Calculated properties

wurtzite Al₀.₇₅Sc₀.₂₅N containing 16.7 at.% lanthanum relative to total cations ((0001) film, +1% biaxial strain, one Al₂₈Sc₁₂La₈N₄₈ SQS, lowest-barrier unconstrained switching path found, 48 f.u.) was studied in r2SCAN (remark: not checked against measurements), where its polarization switching barrier equals 23.0 meV per formula unit.

Within RPBE//rev-vdW-DF2, HF* on Si-terminated TiSi₂(021) (C49 phase, cell with a < c < b) (remark: the same calculation in rev-vdW-DF2 missed its lab check on binding energies) is found to have a Gibbs free energy change on adsorption (harmonic) at 200 °C and 10 Pa of 0.87 eV, a Gibbs free energy change on adsorption (harmonic) at 300 °C and 10 Pa of 1.06 eV and a Gibbs free energy change on adsorption (harmonic) at 400 °C and 10 Pa of 1.24 eV.

The reaction O-H* + Ta(NMe2)5 → O-Ta(NMe2)4* + HNMe2 (Ta(NMe2)5 = pentakis(dimethylamido)tantalum) at a full inhibitor layer of (dimethylamino)trimethylsilane (bound by SiMe3(NMe2) + H* → SiC3H9* + C2H7N; 0.7 per nm²) on SiOCH, modeled as methylated amorphous SiO₂ with 2.8 Si-CH₃ and 1.4 OH per nm² (supercell area 1.45 nm², p_gas = 10 Pa) was studied in transition-state theory on r²SCAN+rVV10 (remark: not checked against measurements; one patch of a glass that a learned potential made; the slab may have a lower form; with estimated vibrations), where its Arrhenius activation energy at 250 °C, relative to the adsorbed state equals 0.88 eV, its log10 of the first-order pre-exponential factor for reaction of the adsorbed species in s⁻¹ at 250 °C equals 13.8, its base-10 logarithm of the unimolecular rate constant from the adsorbed state in s⁻¹ at 250 °C equals 5.3, its log10 kr (reverse reaction, kr in s⁻¹) at 250 °C equals 4.3 and its log10 of the reaction probability at 250 °C equals -7.8.

monoclinic (P21/c) Hf0.5Zr0.5O2 with La on 6.25% of the cation sites, Ge on 3.12% of the cation sites and compensating vacancies on 1.56% of the O sites (stress-free, one quasi-random Zr15Hf14La2GeO63 cell) was studied in HSE06 on r²SCAN+rVV10 geometries (remark: not checked against measurements), where its calculated Eg (counting any defect levels) equals 4.96 eV.

The reaction O-H* + HfCp2Me2 → O-Hf(C5H5)2Me* + CH4 (HfCp2Me2 = bis(cyclopentadienyl)dimethylhafnium) at a full inhibitor layer of acetylacetone (enol) (bound by Hacac + OH* → C5H7O2* + H2O; 3.3 per nm²) on amorphous HfO₂ with 6.7 OH per 100 Å² of surface (1.19 nm² supercell) was studied in ωB97M-V//r²SCAN+rVV10 (remark: not checked against measurements; a surface atom is drawn up, over an unknown barrier; one patch of a glass that a learned potential made), where its reaction energy from the separated reactants to the separated products equals -0.15 eV.

A Ge atom (bonded to 4 Ge at 2.42 Å; 8.0 Å into the Ge from the interface) in a stack of pseudomorphic Ge on Si(001) was studied in HSE06 (remark: one small model of the interface), where its ground-state IAO charge of Ge equals 0.00 e.

The reaction Si-H + H2O → Si-OH + H2 of one molecule with one Si-H bond in a-SiC:H with 42 at.% H (modeled as Si₄₀C₄₄H₆₀) (one 1.48 Å bond taken as typical, bond lengths at the attacked Si: 1.48 Å to H and 1.85, 1.87, 1.89 Å to C, outgoing H attached to 1 Si) was studied in r²SCAN on r²SCAN+rVV10 geometries (remark: the same calculation in r2SCAN+rVV10 missed its lab check on reaction energies; the glass is a bond-switching model), where its ΔEr (free gas + empty glass → reacted glass + free gaseous byproduct, < 0 if favorable) equals -0.79 eV.

GaN (P63mc) with Cd on 2.08% of the Ga sites (9.2×10²⁰ cm⁻³) (periodic array of neutral dopants, at the undoped r2SCAN lattice) was studied in r2SCAN (remark: the same calculation in HSE06 missed its lab check), where its relative spin-orbit correction to the hole conductivity mass (host bands held rigid, equal hole density) equals 0.0 %.

initially bare Ge(100), with buckled dimers (p(2×2)), after adsorbing 4.7 HCl per nm² (1.28 nm² cell) was studied in r²SCAN+rVV10 (remark: a rebuilt layer, which a real surface needn't reach; from a provisional projection), where its mean ICOHP of the intact Ge–Ge back bonds before modification, for surface Ge bonded to 1 Cl of the added atoms equals -4.77 eV and its mean ICOHP of remaining germanium–germanium back bonds after the modification at surface Ge attached to 1 added Cl equals -5.03 eV.

An O atom (bonded to 3 Hf at 2.10 to 2.12 Å; 1.7 Å into the amorphous HfO2 from the interface) in a stack of amorphous HfO₂ on an amorphous InGa₃Zn₂O₈ substrate was studied in HSE06 (remark: one small model of the interface), where its ground-state IAO charge of O equals -0.78 e.

Within DD-RSH-CAM, Pt_B in hexagonal BN is found to have an E_ZPL (hole capture, initial charge -1) of 3.72 eV, an E_rel (h⁺ capture at q = -1) of 0.51 eV, an average phonon energy for hole capture in charge state -1 of 111 meV, a lower bound to the Huang-Rhys S factor for hole capture at a centre in charge state -1 of 4.6, a classical energy barrier for hole capture by multiphonon emission at charge -1 of 4.99 eV and a luminescence peak if a centre of charge -1 captures a hole radiatively of 3.20 eV.

the O-site N dopant in amorphous InGaZnO (In/Ga/Zn = 10/1/1) (original O-site coordination: 1 Ga + 2 In at 1.84, 2.04 and 2.14 Å, respectively) was studied in r2SCAN (remark: a learned potential made the glass; not checked against measurements, and a related check on crystals missed; the RPA puts such levels lower in energy; one site in one model), where its (+/-) defect level below the bottom of the conduction band equals 0.46 eV.

Heusler SnCuRh₂ [No. 225] was studied in TASK (remark: not checked against measurements), where its areal ballistic conductance for transport normal to the (001) plane equals 0.578 ×10¹⁵ S/m², its areal ballistic conductance for transport normal to the (110) plane equals 0.527 ×10¹⁵ S/m², its areal ballistic conductance for transport normal to the (111) plane equals 0.546 ×10¹⁵ S/m² and its direction-averaged specific Sharvin conductance equals 0.547 ×10¹⁵ S/m².

3-hexyne adsorbed on amorphous Si3N4 with 4.3 NH2 and 4.3 NH per nm² (1.16 nm² cell) was studied in transition-state theory on optB88-vdW//r²SCAN+rVV10 (remark: not checked against measurements; one patch of a glass that a learned potential made; the slab has a lower form), where its Arrhenius desorption activation energy of the intact molecule at 250 °C equals 0.79 eV, its log10(k_des/s⁻¹) for molecular desorption at 150 °C equals 7.5, its log10(k_des/s⁻¹) for molecular desorption at 250 °C equals 9.3, its log10(k_des/s⁻¹) for molecular desorption at 350 °C equals 10.5 and its log10(k_des/s⁻¹) for molecular desorption at 450 °C equals 11.4.

Within PBEsol on r²SCAN+rVV10 geometries, anatase TiO₂ co-doped with 1 Bi substituting for Ti and 1 interstitial H per 8 formula units (lowest-energy config. found, stress σ = 0, s.g. P1, ideal anatase axes a ≤ b) (remark: not checked against measurements) is found to have a mean Born effective charge Z*aa of Ti of 5.96 e, a mean Ti BEC along b of 6.29 e, a mean titanium Born dynamical charge along c of 5.54 e, a mean Born effective charge Z*aa of Bi of 4.30 e, a mean Bi BEC along b of 4.73 e and a mean bismuth Born dynamical charge along c of 4.95 e.

Within HSE06 on r²SCAN geometries, an O atom (bonded to 2 In, 1 Ga and 1 Zn; 2.69 Å from the defect) at an O vacancy holding two H (charge +2; as one H on metal and a hydroxyl; the missing O was bonded to 2 In, 1 Ga and 1 Zn; nearest metals Ga at 1.9 Å, In at 2.2 Å, In at 2.6 Å, Zn at 2.6 Å and Zn at 3.5 Å) in low-density non-crystalline InGaZnO₄ (mass density 4.75 g/cm³) (remark: such values missed their lab check; a learned potential made the glass; the sign means little, as η is near 1) is found to have an electric quadrupole coupling constant C_Q of the O-17 nucleus of -3.39 MHz.

Within rev-vdW-DF2, the reaction Hf(HBr)NBr* → HfNBr* + HBr* on Hf/N-terminated HfN(100) (remark: this method missed its lab check; the program warned about an electronic state; freeing the products takes more than this barrier; a reactant or product has no intact minimum; further bonds break past the saddle) is found to have an ETS − EIS, with the adsorbed reactant as initial state of 0.23 eV.

Within HSE06 on r²SCAN+rVV10 geometries, a free-standing (-101) film of 8 cation layers cut from monoclinic (P21/c) Hf0.5Zr0.5O2 (Hf and Zr in alternate planes, bare) (remark: not checked against measurements; the k-mesh can miss a band edge) is found to have an ionization energy averaged over both surfaces of 7.43 eV, an electron affinity averaged over both surfaces of 1.72 eV and a calculated Eg (counting any surface states) of 5.71 eV.

Within HSE06, tetragonal (P42/nmc) ZrO2 with La on 12.5% of the cation sites and F on 6.25% of the anion sites (stress-free, one quasi-random Zr28La4O60F4 cell) (remark: not checked against measurements; the tetragonal cell is distorted, and is tetragonal only on average) is found to have a shortest axis of the pseudocubic unit cell of 5.176 angstrom, an intermediate pseudo-cubic cell parameter of 5.176 angstrom and a length of the longest pseudocubic cell edge of 5.261 angstrom.

silicon–carbon bond scission by the HF₂⁻ ion in water for SiC or SiCO modeled as the cluster Si(OH)₃-CH₂CH₂SiH₃ (adduct-free direct pathway, 1 M etchant, 3 added explicit waters) was studied in ωB97M-V/C-PCM//B3LYP-D4 (remark: this method missed its lab check), where its Gibbs free energy of the reactant complex relative to the separated reactants at 25 °C equals 7.4 kJ mol⁻¹, its Gibbs energy of the transition state relative to the separated reactants (Si-F forms, Si-C breaks and H transfer, 25 °C) equals 165.2 kJ/mol and its ΔG(separated reactants → product complex) at 25 °C equals -93.7 kJ mol⁻¹.

The reaction MoO2Cl2 → MoO2Cl* + Cl* at a full inhibitor layer of HCOOH (bound by HCOOH → CHO2* + ½ H2; 5.6 per nm²) on bare TiN(100) slab (supercell area 1.78 nm², p_gas = 10 Pa) was studied in transition-state theory on r²SCAN+rVV10 (remark: not checked against measurements; from a constrained structure, not a true saddle; the inhibitors move aside, over an unknown barrier; with estimated vibrations), where its log10 of the first-order pre-exponential factor for reaction of the adsorbed species in s⁻¹ at 400 °C equals 10.5 and its base-10 logarithm of the unimolecular rate constant from the adsorbed state in s⁻¹ at 400 °C equals -2.7.

Within PBE0-D3(BJ)//ωB97X-D3(BJ), the gas-phase ion-pair dissociation e⁻ + HOCl → OH⁺ + Cl⁻ + e⁻ (remark: not checked against measurements) is found to have a thermochemical threshold at 0 K of 11.75 eV.

the gas-phase reaction InMe2(OiPr) → InMe2(OH) + propene was studied in ωB97M(2)//PBE0-D3(BJ) (remark: not checked against measurements), where its 298 K reaction enthalpy equals 60.6 kJ mol⁻¹.

[Cu(C₂H₃O₂)₂]⁻ dissolved in water (linear, singlet, ligand bound by 2 carboxyl O; ligand, in any protonation state: acetate) was studied in ωB97M-V/SMD//B3LYP-D4 with no outer waters, where its highest occupied molecular orbital (HOMO) energy equals -8.734 eV, its lowest virtual orbital energy εL (possibly a diffuse state) equals 0.915 eV, its solvation free energy (continuum model) equals -236.5 kJ mol⁻¹ and its dipole moment relative to the centre of mass equals 3.12 D.

Within r²SCAN-D4//ωB97X-D3(BJ), the gas-phase dissociative ionization e⁻ + GeMe3Et → GeMe3 + C2H5⁺ + 2 e⁻ (remark: not checked against measurements) is found to have a thermochemical threshold at 0 K of 11.26 eV.

Feᵢ in 4H-SiC [No. 186] (4H polytype, charge 0, spin 1, about C3v symmetry, nucleus: Si with 4 C at 1.84 to 1.88 Å, 3.67 Å from the atom with the most spin) was studied in DD-PBE0 on HSE06 geometries (remark: the isotropic part lacks core polarization), where its Si-29 contact hyperfine constant equals 8.02 MHz and its anisotropic ²⁹Si hyperfine constant b (A∥ = a + 2b) equals -0.08 MHz.

A freestanding (111) thin film (t = 1.07 nm) of AlNi [No. 221] (13 atomic layers, Al-terminated on both sides, ordered H adlayer of 7.1 atoms/nm² on the top surface) was studied in PBEsol on rescaled r²SCAN geometries, where its density of states at the Fermi energy per conductor atom equals 0.632 states/(eV atom).

Within transition-state theory on optB88-vdW//r²SCAN+rVV10, the reaction MoO2Cl2 → MoO2Cl* + Cl* at a full inhibitor layer of (dimethylamino)trimethylsilane (bound by SiMe3(NMe2) → SiC5H14N* + ½ H2; 1.8 per nm²) on Pt(111) (clean surface) (supercell area 1.67 nm², p_gas = 10 Pa) (remark: not checked against measurements; the product can fall back, so it assumes a further step that takes 1 s; with estimated vibrations) is found to have a log10(r_net / s⁻¹) per site at 250 °C, competing reactions neglected of -5.7, a log10(r_net / s⁻¹) per site at 400 °C, competing reactions neglected of -7.3 and a log10(r_net / s⁻¹) per site at 550 °C, competing reactions neglected of -8.3.

Within PBEsol on r²SCAN geometries, W diffusion by exchange with a vacancy in Nb₂N [No. 162] (Nb-site substitutional–vacancy pair, vacancy also on the Nb site) (remark: not checked against measurements) is found to have a binding energy of the solute–vacancy pair (positive values mean binding) of 0.22 eV.

Within r²SCAN + Boltzmann transport with a constant mean free path, ScGe₂ [No. 63] (r2SCAN-relaxed structure, c < a < b) (remark: not checked against measurements) is found to have a transverse orbital magnetoresistance ratio averaged over three axes for field times mean free path of 100 T nm of 1.7 %, a transverse orbital magnetoresistance ratio averaged over three axes for field times mean free path of 1000 T nm of 38 %, a longitudinal orbital MR (three-axis average, field × mean free path = 100 T nm) of 0.85 % and a longitudinal orbital MR (three-axis average, field × mean free path = 1000 T nm) of 18 %.

fluorinated rutile SnO2(110), with 4.7 terminal F and 4.7 bridging F per nm², after replacing 0.8 O per nm² by 2 F each (1.29 nm² cell) was studied in r²SCAN+rVV10 (remark: a rebuilt layer, which a real surface needn't reach; from a provisional projection; sensitive to the slab's thickness), where its mean ICOHP of the intact back bonds to F, O before the modification (lifted surface Sn bonded to 1 F of the added atoms) equals -4.69 eV and its mean ICOHP of the intact back bonds to F, O after the modification (lifted surface Sn bonded to 1 F of the added atoms) equals -4.84 eV.

Within rev-vdW-DF2, the sublimation 1/2 Ti2(OiPr)4Cl4(s) → TiC6Cl2H14O2(g) (molecular crystal, SG P21/c, 2 f.u./primitive cell) (remark: this method missed its lab check on differences between like compounds) is found to have a vibrational zero-point energy of the vapour relative to the solid of -5.5 kJ mol⁻¹.